With DFT (r2SCAN), we obtain for ZnCo4Sc [F-43m] (under uniaxial strain of +3% in the [111] direction) a density of states within about 0.2 eV of the Fermi level of 0.917 states/eV per atom, a spin polarisation near the Fermi level of -51.37 %, a largest spin moment on one atom of 1.767 μB, an energy relative to the unstrained cell of 4.645 meV/atom and a uniaxial stress, positive in tension of 4.172 GPa.

With DFT-LDA, we obtain for V2CdTe4 [C2/m] a density of states within about 0.2 eV of the Fermi level of 0.497 states/eV per atom, a spin polarisation near the Fermi level of 81.70 % and a largest spin moment on one atom of 1.920 μB.